DFT results

NbMo2CrN4 [P3m1], ordered P3m1 structure with 9% unlike-atom pairs
functional: LDA
density of states N(E) averaged over approximately E_F ± 0.4 eV: 0.562 states/eV per atom

InSb2Se4 [Cm], Cm ordering
functional: rev-vdW-DF2
density of states N(E) averaged over approximately E_F ± 0.4 eV: 0.344 states/eV per atom
relative energy vs. the C2/m ordering with 40% heteroatomic pairs: 3.255 meV/atom

V3WSi2C6 [P3m1], ordered P3m1 structure with 33% unlike-atom pairs
functional: rMS-RPBEl
remark: doubtful: the average over energy may be far from the value at the Fermi level itself, and can even change the other way
density of states N(E) averaged over approximately E_F ± 0.4 eV: 0.435 states/eV per atom

C20H20F6O4PS12 [P-1], uniaxial strain ε = -0.75% along [010]
functional: HSE06+D3(BJ)
density of states N(E) averaged over approximately E_F ± 0.4 eV: 0.059 states/eV per atom

UTcC2 [Pnma]
functional: r2SCAN
density of states N(E) averaged over approximately E_F ± 0.4 eV: 1.204 states/eV per atom

Sr2YO3 [P-3m1], P3m1 order with 33% unlike pairs
functional: SCAN+rVV10
density of states N(E) averaged over approximately E_F ± 0.4 eV: 0.226 states/eV per atom

Mg2PdO3 [Immm], on the lattice of Mg2NiO3
functional: r2SCAN
remark: doubtful: a missing or small moment may come from starting with too little spin, or none
density of states N(E) averaged over approximately E_F ± 0.4 eV: 0.441 states/eV per atom

Sc3Sb2Te [C2/m], C2/m order
functional: r2SCAN
density of states N(E) averaged over approximately E_F ± 0.4 eV: 0.444 states/eV per atom
total energy with respect to the Immm-ordered phase: -0.089 meV/atom

Mg3MoN3 [Cmcm]
functional: PBEsol
density of states N(E) averaged over approximately E_F ± 0.4 eV: 0.131 states/eV per atom

Fe6NiIrAl8 [I4/mmm]
functional: BEEF-vdW
density of states N(E) averaged over approximately E_F ± 0.4 eV: 0.845 states/eV per atom
near-E_F spin polarization: -49.74 %
largest atomic spin magnetic moment: 0.808 μ_B

CdHgSe2 [P4/mmm]
functional: HSE06
density of states N(E) averaged over approximately E_F ± 0.4 eV: 0.218 states/eV per atom

Lu4Ge3 [I-43d], at a pressure of 1.5 GPa
functional: r2SCAN
remark: doubtful: the average over energy may be far from the value at the Fermi level itself, and can even change the other way
density of states N(E) averaged over approximately E_F ± 0.4 eV: 0.330 states/eV per atom

FeCo2Ni9 [P4/mmm], at a pressure of 8 GPa
functional: LDA
density of states N(E) averaged over approximately E_F ± 0.4 eV: 1.232 states/eV per atom
near-E_F spin polarization: -62.23 %
largest atomic spin magnetic moment: 2.644 μ_B
magnetocrystalline anisotropy energy (MAE, easy axis positive): -0.018 meV/atom
MCA energy density (+ easy axis, − easy plane): -0.298 MJ/m³
orbital magnetic moment μ_L of the most magnetic species: 0.056 μ_B

MnRuPt2Ni2 [P2/m]
functional: r2SCAN
density of states N(E) averaged over approximately E_F ± 0.4 eV: 1.113 states/eV per atom
largest atomic spin magnetic moment: 3.549 μ_B

MnNi2Al3 [P4/mmm]
functional: r2SCAN
density of states N(E) averaged over approximately E_F ± 0.4 eV: 0.451 states/eV per atom
largest atomic spin magnetic moment: 3.156 μ_B

Ru4CoAl3 [P4/mmm]
functional: PBEsol
remark: not the ground state
density of states N(E) averaged over approximately E_F ± 0.4 eV: 0.914 states/eV per atom
largest atomic spin magnetic moment: 0.890 μ_B

Sc6SiTe4S [C2/m]
functional: r2SCAN
density of states N(E) averaged over approximately E_F ± 0.4 eV: 0.504 states/eV per atom

LaFeSe3 [Pnma], spins ferromagnetic
functional: BEEF-vdW
density of states N(E) averaged over approximately E_F ± 0.4 eV: 0.694 states/eV per atom
near-E_F spin polarization: -49.98 %
largest atomic spin magnetic moment: 2.977 μ_B

SnSeS [P4/mbm], on the lattice of PbSeS
functional: PBEsol
density of states N(E) averaged over approximately E_F ± 0.4 eV: 0.130 states/eV per atom

V2Mn3Au [P63/mmc]
functional: HSE06
density of states N(E) averaged over approximately E_F ± 0.4 eV: 0.636 states/eV per atom

4Hc-tantalum diselenide, -0.5% isotropic strain within the (0001) plane
functional: rev-vdW-DF2
density of states N(E) averaged over approximately E_F ± 0.4 eV: 0.672 states/eV per atom
energy relative to the unstrained structure: 0.687 meV/atom
mean in-plane normal stress in the tension-positive convention: -1.040 GPa

ZrNbGaC [P3m1]
functional: TM
density of states N(E) averaged over approximately E_F ± 0.4 eV: 0.356 states/eV per atom

CoPd2Cu3Sn6 [P3m1]
functional: PBEsol
density of states N(E) averaged over approximately E_F ± 0.4 eV: 0.460 states/eV per atom

AuGa2 [Cmce]
functional: BEEF-vdW
density of states N(E) averaged over approximately E_F ± 0.4 eV: 0.310 states/eV per atom

C4N5S3 [P-1], -1% biaxial strain in the (100) plane
functional: rVV10
density of states N(E) averaged over approximately E_F ± 0.4 eV: 0.188 states/eV per atom
energy relative to the unstrained structure: 0.339 meV/atom
mean in-plane normal stress in the tension-positive convention: -0.343 GPa

AlGaNAs [Pmm2], Pmm2 order with 44% unlike pairs
functional: MS0
density of states N(E) averaged over approximately E_F ± 0.4 eV: 0.118 states/eV per atom

Cu6AgAuZn4 [I4/mmm]
functional: r2SCAN
density of states N(E) averaged over approximately E_F ± 0.4 eV: 0.261 states/eV per atom

MgHf2Ni9 [P4/mmm], +1.6% isotropic strain within the (001) plane
functional: PBEsol
density of states N(E) averaged over approximately E_F ± 0.4 eV: 0.896 states/eV per atom
near-E_F spin polarization: -15.99 %
largest atomic spin magnetic moment: 0.302 μ_B
mean in-plane normal stress in the tension-positive convention: 3.737 GPa

BaSr2Ag3O6 [C2/m]
functional: optB88-vdW
density of states N(E) averaged over approximately E_F ± 0.4 eV: 0.176 states/eV per atom

IrNiCu9Al [P3m1]
functional: r2SCAN
density of states N(E) averaged over approximately E_F ± 0.4 eV: 0.486 states/eV per atom

Mn2Mg5Ga [Pbam]
functional: MS0
density of states N(E) averaged over approximately E_F ± 0.4 eV: 0.508 states/eV per atom
near-E_F spin polarization: -32.21 %
largest atomic spin magnetic moment: 3.981 μ_B

Mo10B4AsP [I422]
functional: LDA
density of states N(E) averaged over approximately E_F ± 0.4 eV: 0.677 states/eV per atom